## Zr3TiO8 (I-42m), -0.8% biaxial strain in the (001) plane
mBJ results
directional harmonic mean hole mass ⟨1/mh*⟩⁻¹: 1.918 mₑ

## C2H6N10O2 (P-1), +2% biaxial strain in the (001) plane
r2SCAN+D3(BJ) results
remark: doubtful
directional harmonic mean hole mass ⟨1/mh*⟩⁻¹: 6.711 mₑ

## Cs2SnCl5Br (I4mm), on the lattice of Cs2GeCl5Br
r2SCAN+D3(BJ) results
remark: doubtful
directional harmonic mean hole mass ⟨1/mh*⟩⁻¹: 1.352 mₑ

## C16H28CuN2O2 (C2/c), -0.75% biaxial strain in the (100) plane
r2SCAN+D4 results
remark: doubtful
directional harmonic mean hole mass ⟨1/mh*⟩⁻¹: 5.921 mₑ

## Sr2LuBiO6 (C2/m)
DFT (PBEsol) results
remark: doubtful
directional harmonic mean hole mass ⟨1/mh*⟩⁻¹: 1.316 mₑ

## Sc2InSbO6 (R3)
LAK results
directional harmonic mean hole mass ⟨1/mh*⟩⁻¹: 2.526 mₑ

## Cs2Cu2Cd2Se3S (Cm), +0.75% uniaxial strain along [100]
DFT (PBEsol) results
remark: doubtful
directional harmonic mean hole mass ⟨1/mh*⟩⁻¹: 1.113 mₑ

## Rb2ZnCl2Br2 (I4/mmm)
r2SCAN meta-GGA results
remark: doubtful
directional harmonic mean hole mass ⟨1/mh*⟩⁻¹: 1.964 mₑ